Simulation summary

Formula & Space group & Functional & Result \\
\hline
Fe$_{3}$C$_{2}$ & Cmcm, #63 & GGA-PBEsol & longitudinal wave velocity of the polycrystalline aggregate 7.598 km/s; transverse elastic wave velocity in the polycrystal 3.710 km/s; elastic Debye temperature θ$_{D}$ 613.4 K \\
CoIn2 & Fddd & r2SCAN+rVV10 & near-Fermi-level density of states (DOS, window half-width ≈ 0.4 eV) 0.859 states/eV per atom \\